Simulation summary

the aqueous cleavage of the Si-N bond of SiF3-N(SiH3)2 (a cluster model of silicon nitride) by H3PO4, 3 further explicit waters, etchant at 1 mol/L, associative path by ωB97M-V/C-PCM//B3LYP-D4 (remark: this method missed its lab check; ωB97M-V's Si-N barriers are far below those from measured etch rates) => Δ‡G at 25 °C (greatest increase from the reactants or any preceding local minimum) 47.8 kJ/mol, log10 of the Eyring rate constant per bond (s⁻¹) at 25 °C and 1 M etchant 4.4
the aqueous cleavage of the Si-N bond of SiH(NH2)2-NHSiH3 (a cluster model of hydrogen-rich nitride or polysilazane) by HF with H3O⁺, 3 further explicit waters, etchant at 1 mol/L, its parts already together, a second alternative to the lowest path found, associative path by r2SCAN-D4/SMD//B3LYP-D4 (remark: this method missed its lab check; ωB97M-V's Si-N barriers are far below those from measured etch rates) => Δ‡G at 25 °C (greatest increase from the reactants or any preceding local minimum) 30.4 kJ/mol
rupture of the Al–O linkage in [Al(OH)3-OSi(OH)3]⁻, a cluster model of aluminum silicate, on reaction with HF2⁻ under aqueous conditions, 1 M etchant, 3 more waters treated explicitly, bond from the metal to the incoming group forms first by r2SCAN-D4/SMD//B3LYP-D4 (remark: this method missed its lab check; continuum solvation is poor at so high a charge; the metal has fewer neighbors than in many solids, so may react far more easily than its film; the metal may hold too few waters; ωB97M-V's barriers on metals are below measured ones; forms with a further bridge, which can be much lower, were left out) => Δ‡G at 25 °C (greatest increase from the reactants or any preceding local minimum) 48.3 kJ/mol, log10 of the Eyring rate constant per bond (s⁻¹) at 25 °C and 1 M etchant 4.3
the aqueous cleavage of the Ge-Si bond of Ge(SiH3)2(OH)-SiH3 (a cluster model of SiGe) by F⁻, 3 further explicit waters, etchant at 1 mol/L, an alternative to the lowest path found, direct path with no adduct by LC-ωPBE-D3(BJ)/SMD//B3LYP-D4 (remark: this method missed its lab check; rough, as a constrained structure stands in for a saddle; ωB97M-V's barriers for Ge and SiGe are far above those from measured etch rates) => Δ‡G at 25 °C (greatest increase from the reactants or any preceding local minimum) 166.0 kJ/mol
wet chemical oxidation of the Si-Si bond in silicon (cluster model Si(SiH3)2F-SiH3) by aqueous HO2⁻, 3 more waters included explicitly, 1 mol dm⁻³ etchant, oxidation proceeds stepwise by r2SCAN-D4/SMD//B3LYP-D4 (remark: this method missed its lab check; rough, as its top isn't a saddle) => effective activation Gibbs energy at 25 °C (maximum rise above the lowest preceding minimum, reactants and off-path minima included) 26.6 kJ/mol, log10 of the Eyring rate constant per bond (s⁻¹) at 25 °C and 1 M etchant 8.1
cleavage of the Zr–O bond of the zirconium silicate cluster model Zr(OH)3-OSi(OH)3 by OH⁻ in water, explicit solvation by 3 extra waters, 1 molar etchant, hydrolytic mechanism by ωB97M-V/SMD//B3LYP-D4 (remark: this method missed its lab check; the metal has fewer neighbors than in many solids, so may react far more easily than its film; the metal may hold too few waters; ωB97M-V's barriers on metals are below measured ones; forms with a further bridge, which can be much lower, were left out) => Δ‡G at 25 °C (greatest increase from the reactants or any preceding local minimum) 47.9 kJ/mol, log10 of the Eyring rate constant per bond (s⁻¹) at 25 °C and 1 M etchant 4.4
aqueous cleavage of the Si-O bond of Si(CH2Cl)(OH)2-OSiH3 (a cluster model of a low-k film or a silane's monolayer) by HF, with 3 extra explicit water molecules and 1 M etchant, via an associative route by DLPNO-CCSD(T)/CBS//B3LYP-D4 plus ωB97M-V/SMD solvation (remark: this method missed its lab check) => Δ‡G at 25 °C (greatest increase from the reactants or any preceding local minimum) 65.7 kJ/mol, log10 of the Eyring rate constant per bond (s⁻¹) at 25 °C and 1 M etchant 1.3
cleavage of the Si–O bond by aqueous HF2⁻ in the Si(OH)F2-OSiH3 cluster model of SiO2, 6 extra explicit H2O, [etchant] = 1 M, associative alternative to the lowest pathway found by ωB97M-V/C-PCM//B3LYP-D4 (remark: this method missed its lab check) => Δ‡G at 25 °C (greatest increase from the reactants or any preceding local minimum) 40.4 kJ/mol